Computed values

orthorhombic ordered CsAuBr2.5I0.5 in Fmm2
functional: GGA-PBE
formation energy from the elements: -1.0 eV per atom

orthorhombic hafnium niobium nitride Hf3Nb5N8 in Pmm2
functional: PET-OMat-S (machine-learned potential)
formation energy from the elements: -1.3 eV per atom